First-principles data

K3Sc(PO4)2 (P-3) by DFT-r2SCAN => B0 66 GPa
La4AuPTe2 (P2/m) by r2SCAN+rVV10 => dNN(La–P) 3.00 Å, dNN(La–Au) 3.06 Å, dNN(La–Te) 3.21 Å
Y4Cu2Ga5 (P2/m) by DFT-r2SCAN => real part of the dielectric function at 633 nm -3.6, ε2 at 633 nm 16
BaSnRuO6 (P-31c) by DFT-r2SCAN => density of states effective mass for electrons 6.5 m_0, NC (300 K) 4.2e+20 cm^-3, energy separation to the next conduction band of the same spin 0.00 eV, hole effective mass mp* 12 m_0, valence-band density-of-states effective mass 8.6 m_0, 300 K effective density of valence-band states NV 6.4e+20 cm^-3
Rh3Pt2Ga3 (Immm) by DFT-r2SCAN => width of the hyperbolic frequency range 0.00 eV, average imaginary part of the interband relative permittivity (800–2500 nm) 39
alpha-bismuth selenide by r2SCAN+rVV10 => density of states effective mass for electrons 0.20 m_0, NC (300 K) 2.3e+18 cm^-3, spacing of the two lowest CBs 1.01 eV, hole effective mass mp* 0.37 m_0, valence-band density-of-states effective mass 0.35 m_0, 300 K effective density of valence-band states NV 5.3e+18 cm^-3 [observed: hole mass 0.25 m_e (density-of-states, from transport)]
Zr4RuCu (Cmmm), 99Ru Mössbauer spectroscopy by DFT-r2SCAN => Ru IS vs. Ru metal 0.19 mm/s, e²qQ for Ru -0.25 mm/s, electric field gradient (EFG) Vzz at ruthenium nuclei -3.20 ×10²¹ V/m², (Vxx − Vyy)/Vzz at the Ru site 0.13
CoNi12Sb3 (P4/mmm) by DFT-r2SCAN => Fermi-level DOS projected onto Co 3d orbitals (per eV per Co atom) 1.70, Fermi-level DOS projected onto Ni 3d orbitals (per eV per Ni atom) 0.85, Fermi-level DOS projected onto Sb 5s orbitals (per eV per Sb atom) 0.018, Fermi-level DOS projected onto Sb 5p orbitals (per eV per Sb atom) 0.37
Ta2VMn (P4/mmm) by DFT-r2SCAN => volume 14.9 Å^3/atom
Ba2NiCuSb2 (P-6m2) by r2SCAN+rVV10 => μ_Ni 0.11 Bohr magnetons
Pt5AgAs (P4/mmm) by DFT-r2SCAN => plasma frequency ωp 5.52 eV, Fermi-surface rms average of vF 5.37 ×10⁵ m/s, electrical resistivity times electron MFP 9.98 ×10⁻¹⁶ Ω m², minimum plasma frequency 5.51 eV, largest principal plasma frequency 5.53 eV, ρ × λ (best axis) 9.58 ×10⁻¹⁶ Ω m²
RbK2H3 (P-3m1) by DFT-r2SCAN => enthalpy of formation -0.28 eV/atom
CaCoP (P4/nmm) by r2SCAN+rVV10 => μ_Co 0.56 Bohr magnetons
HfZr2NiAg2Al3 (Amm2) by DFT-r2SCAN => average Bader volume of Hf 15.5 Å^3, average Bader volume of Zr 15.4 Å^3, average Bader volume of Ni 24.1 Å^3, average Bader volume of Ag 26.5 Å^3, average Bader volume of Al 11.7 Å^3
V2Fe5SiB2 (P4/mbm) by DFT-r2SCAN (remark: metallic, and in good metals electrons carry most of the heat) => bulk/shear modulus ratio 1.47, P-wave velocity VP 8.68 km s⁻¹, S-wave velocity VS 5.18 km s⁻¹, average elastic wave velocity vm 5.74 km s⁻¹, T_Debye 802 K, κph,min 2.3 W/mK
C9H16B10N2 (P-1) by DFT-HSE06 => calculated band gap 4.77 eV
TiRuPt (Amm2) by DFT-r2SCAN => Fermi-level DOS projected onto Ti 3d orbitals (per eV per Ti atom) 0.55, Fermi-level DOS projected onto Ru 4d orbitals (per eV per Ru atom) 0.94, Fermi-level DOS projected onto Pt 5d orbitals (per eV per Pt atom) 0.34
Rb5CuAs2 (P6_3/mmc) by r2SCAN+rVV10 => energy separation between the two highest valence bands 0.00 eV
NaBr7 (P-1) by r2SCAN+rVV10 shifted to the HSE06 gap => long-wavelength refractive index 2.32, optical dielectric constant 5.39, n at 589 nm 2.59, static electronic birefringence 1.114, birefringence at 589 nm 1.496, direct absorption onset at α = 1 μm⁻¹ 2.87 eV
Y3CuAg (Cmcm) by DFT-r2SCAN => volume 24.6 Å^3/atom
MgRh7 (Fm-3m) by DFT-r2SCAN => density of states at the Fermi level 0.98 per eV per atom
HfNiIr (P63/mmc) by DFT-r2SCAN => average Bader volume of Hf 11.8 Å^3, average Bader volume of Ni 12.7 Å^3, average Bader volume of Ir 19.6 Å^3
Ca3Fe2Ge7 (Cmmm) by DFT-r2SCAN => largest sphere-integrated spin magnetic moment 2.13 Bohr magnetons
CuAuAl4 (P4/mmm) by DFT-r2SCAN => density of states at the Fermi level 0.27 per eV per atom